Formula & System & Functional & Remark & Change in work function on coating [eV] \\
\hline
clean aluminum (111) surface & ordered monolayer of the phosphonic acid C12H11O3P (R-PO(OH)2 → RPO3H* + ½ H2, R = biphenyl-4-yl), 3.63 molecules per nm², 1 per cell & rev-vdW-DF2 & this kind of calculation missed its lab check; such changes were mostly too negative; a thicker slab binds a little more weakly & -1.68 \\